First-principles data

Calculations on the interface of Ga0.5Al0.5P with GaP0.625As0.375, pseudomorphic on AlP(001) with HSE06+SOC yield an electron barrier from the first layer into the second of 0.314 eV, a hole barrier from the first layer into the second of -0.576 eV, a computed first layer's gap of 2.211 eV and a computed second layer's gap of 1.949 eV. Calculations on Cc Cu2SiSe3(010) on Pm-3m RbCaF3(110) with r2SCAN+rVV10 with HSE06 band edges yield a valence offset (film less substrate) of 5.17 eV and a conduction offset (film less substrate) of -2.13 eV. With r2SCAN+rVV10 with HSE06 band edges, we obtain for monolayer Bi2Se3/Hf(0001) (remark: the sheet didn't stay whole; this method failed a lab check: a barrier's change between two contacts, against spectra) a hole barrier of 1.62 eV. Calculations on AgIn5Se8(001) [P-42m] on an AlInP2(100) [P-4m2] [zincblende (110)] substrate with r2SCAN+rVV10 yield a work of separation of 0.36 J/m², a shortest distance across of 2.43 Å and an interface dipole of 0.23 eV. Calculations on BaH2(001) [Pnma] on a Na3Sb(10-11) [P63/mmc] substrate with r2SCAN+rVV10 yield a work of separation of 0.67 J/m², a shortest distance across of 2.12 Å and an interface dipole of -0.41 eV. With r2SCAN with HSE06 band edges, we obtain for the Er3Si5–AlP(001) interface (remark: this method failed a lab check: a barrier's change between two contacts on one III–V crystal; this method failed a lab check: a barrier's change between two nitrides or other such compounds on Si or Ge; 4f levels left out) an electron barrier of 0.24 eV and a hole barrier of 2.02 eV. With r2SCAN+rVV10, we obtain for Ag3Sn(100) [Pmmn] on an InSe(0001) [R3m] substrate a shortest distance across of 2.98 Å and an interface dipole of 0.14 eV. Calculations on monolayer Sb2Te3/Ti3C2Cl2 with r2SCAN+rVV10 with HSE06 band edges (remark: this method failed a lab check: a barrier's change between two contacts, against spectra) yield an electron barrier of 0.146 eV and a hole barrier of 0.588 eV. With r2SCAN+rVV10 with HSE06 band edges, we obtain for the LaGaO3(120) (orthorhombic perovskite type)/Ir(001) interface (remark: the interface didn't stay intact) an electron barrier of 2.67 eV. Calculations on PdIn on InGaAs2(110) with r²SCAN yield an interface energy of 0.72 J/m². With HSE06+SOC, we obtain for the interface of InP0.5625As0.4375 with InP0.375As0.625, pseudomorphic on InP(001) an electron barrier from the first layer into the second of -0.087 eV, a hole barrier from the first layer into the second of -0.112 eV, a computed first layer's gap of 0.896 eV and a computed second layer's gap of 0.697 eV. With r2SCAN with HSE06 band edges, we obtain for the HfN–diamond(001) interface (remark: this method failed its lab check) an electron barrier of 4.69 eV and a hole barrier of 0.61 eV. With HSE06+SOC, we obtain for the interface of AlP0.4375As0.5625 with Ge, pseudomorphic on Ge(110) (remark: this method failed a lab check: barrier for electrons) an electron barrier from the first layer into the second of 0.124 eV. With r2SCAN with HSE06's opening, we obtain for a-SiO2/largely crystalline HfO2 with a dipole layer of Nb oxide dosed at 10.9×10¹⁴ cations cm⁻² (remark: a learned potential made the glass; this method failed its lab check) a computed slab gap of 4.011 eV. Calculations on Si0.9375Sn0.0625/Si0.75Ge0.25 on Si0.75Ge0.25(001) with HSE06+SOC yield an electron barrier from the first layer into the second of 0.065 eV, a hole barrier from the first layer into the second of -0.012 eV, a computed first layer's gap of 0.967 eV and a computed second layer's gap of 1.020 eV. Calculations on the Dy–GaP(001) interface with r2SCAN with HSE06 band edges (remark: this method failed a lab check: a barrier's change between two contacts on one III–V crystal; this method failed a lab check: a barrier's change between two nitrides or other such compounds on Si or Ge; 4f levels left out) yield an electron barrier of 1.04 eV and a hole barrier of 1.19 eV. With r2SCAN with HSE06 band edges, we obtain for the AuCu–InAlAs2(001) interface (remark: this method failed its lab check) an electron barrier of 0.67 eV and a hole barrier of 0.69 eV. Calculations on the NbRhTe4 homobilayer with r2SCAN+rVV10 (remark: this method failed a lab check: work of separation) yield a work of separation of 0.371 J/m². With r2SCAN+rVV10 with HSE06 band edges, we obtain for the ScN(001) (rock salt type)/In(101) interface an electron barrier of -0.38 eV. Calculations on 4H-SiC with an amorphous Tm0.9Ti0.1O1.55 overlayer with r2SCAN with hybrid band edges (remark: a learned potential made the glass; this method failed a lab check: barrier for electrons; 4f levels left out) yield an electron barrier of 0.196 eV. Calculations on the interface of Ba0.5Sr0.5Hf0.25Ti0.75O3 with SrSnO3, pseudomorphic on GdScO3(001) with a dielectric-dependent hybrid+SOC yield a hole barrier from the first layer into the second of 0.775 eV, a computed first layer's gap of 3.564 eV and a computed second layer's gap of 4.499 eV. Calculations on W on InP(110) with r2SCAN with HSE06 band edges (remark: this method failed a lab check: a barrier's change between two contacts on one III–V crystal; this method failed a lab check: a barrier's change between two nitrides or other such compounds on Si or Ge) yield an electron barrier of 0.36 eV and a hole barrier of 0.98 eV. With r2SCAN+rVV10, we obtain for ZrN(100) [Fm-3m] on a RuSi(100) [P213] substrate (remark: this method failed a lab check: work of separation) a work of separation of 3.49 J/m². Calculations on CuCl(100) [F-43m] on a HfZrO4(001) [P-1] [baddeleyite (001)] substrate with r2SCAN+rVV10 yield a work of separation of 0.92 J/m², a shortest distance across of 1.99 Å and an interface dipole of 0.53 eV.